Formula & System & Method & Remark & Result \\
\hline
LiZn(111)/Pd2Si(0001) stack & - & r²SCAN+rVV10 & - & interface separation energy 2.22 J m⁻²; minimum interfacial distance 2.26 angstrom; work function of LiZn minus that of Pd2Si -1.70 eV \\
In0.5Al0.5Sb/InAs0.5Sb0.5 on InAs0.3125Sb0.6875(001) & - & HSE06+SOC & a layer has next to no gap & conduction band step from In0.5Al0.5Sb to InAs0.5Sb0.5 -0.944 eV; valence band step from InAs0.5Sb0.5 to In0.5Al0.5Sb -0.019 eV; theoretical band gap of In0.5Al0.5Sb 0.928 eV; theoretical band gap of InAs0.5Sb0.5 -0.035 eV \\
amorphous P0.9Si0.1O2.45 on Si & - & r2SCAN & a learned potential made the glass; this method failed its lab check & ρ (insulator) 1.962 g cm⁻³; ion-clamped dielectric constant of the insulator 2.000 \\
PbHfO3/PbZr0.25Sn0.75O3 heterojunction, pseudomorphic on PrScO3(001) & - & a dielectric-dependent hybrid+SOC & - & valence band step from PbZr0.25Sn0.75O3 to PbHfO3 0.345 eV; theoretical band gap of PbHfO3 3.424 eV; theoretical band gap of PbZr0.25Sn0.75O3 3.399 eV \\
Pnma YFeO3(110) on R-3m Sr3P2O8(0001) & - & r²SCAN+rVV10 & - & interface separation energy 1.44 J m⁻²; minimum interfacial distance 2.30 angstrom; interface dipole 1.30 eV \\
Pd2Si(10-10)/Nb2Se(001) stack & - & r²SCAN+rVV10 & - & interface separation energy 1.64 J m⁻²; minimum interfacial distance 2.57 angstrom; work function of Pd2Si minus that of Nb2Se 1.11 eV \\
Ga4GeO8(20-1)/BaAgP(0001) stack & - & r²SCAN+rVV10 & - & interface separation energy 0.83 J m⁻²; minimum interfacial distance 2.58 angstrom; interface dipole 3.51 eV \\
F_i at the In0.5Al0.5As/InP(001) heterointerface & at a coverage of 1.43 × 10¹⁴ atoms cm⁻² & HSE06 & - & E_seg (relative to bulk InP) -0.72 eV; E_seg (relative to bulk In0.5Al0.5As) 0.01 eV; partition energy E_part (in In0.5Al0.5As − in InP) -0.72 eV \\
ZnSnSb2(110)/SnSe(100) [Pnma] heterostructure & - & r²SCAN+rVV10 with HSE06 band edges & - & valence band step from SnSe to ZnSnSb2 0.76 eV; conduction band step from SnSe to ZnSnSb2 0.14 eV \\
hexagonal MoTe2(0001)/NbO2(100) heterostructure & - & r²SCAN+rVV10 with HSE06 band edges & - & valence band step from NbO2 to MoTe2 0.22 eV; conduction band step from NbO2 to MoTe2 -0.09 eV \\
R-3c InF3(01-12) on Pca21 ZrO2(210) & - & r²SCAN+rVV10 with HSE06 band edges & - & valence band step from ZrO2 to InF3 -2.93 eV; conduction band step from ZrO2 to InF3 -2.00 eV \\
Ta2Se(001)/HoN(100) stack & - & r²SCAN+rVV10 & - & minimum interfacial distance 3.40 angstrom; interface dipole 0.31 eV \\
Pt3Te4(0001)/ThN(111) stack & - & r²SCAN+rVV10 & - & interface separation energy 2.20 J m⁻²; minimum interfacial distance 2.98 angstrom; work function of Pt3Te4 minus that of ThN 1.14 eV \\
Mg in place of Ga at the interface of Pd(001) on GaAs(001) & 1.56×10¹⁴ per cm² & HSE06 & the reference site may not be converged; an idealized interface; the same calculation in r2SCAN failed its lab check on Si and Ge & E_seg (relative to bulk GaAs) -0.64 eV \\
AlInAs2(001) [zincblende (100)]/ZnSnP2(100) stack, fit 3 & - & r²SCAN+rVV10 & - & minimum distance across the interface 2.37 angstrom \\
I-42d MgGeAs2(110) on I-42d ZnGeAs2(110) & - & r²SCAN+rVV10 with HSE06 band edges & not checked against measurements & valence band step from ZnGeAs2 to MgGeAs2 -0.37 eV; conduction band step from ZnGeAs2 to MgGeAs2 0.12 eV \\